Calculated properties

## α-AlF3(01-12) at its sixfold site, ligand transfer F* + CCl4 → Cl* + CFCl3, which hands Cl to a top Al atom (originally bonded to 6 F), 1.92 nm² cell
r2SCAN+rVV10 results
remark: the saddle may be that of another motion
Cl-Al distance at the transition state (a bond that the reaction forms): 2.75 Å
C-F distance at the transition state (a bond that the reaction forms): 3.07 Å
C-Cl distance at the transition state (a bond that the reaction breaks): 1.86 Å
F-Al distance at the transition state (a bond that the reaction breaks): 2.25 Å
lower bound on the transition state's imaginary frequency: 123 cm-1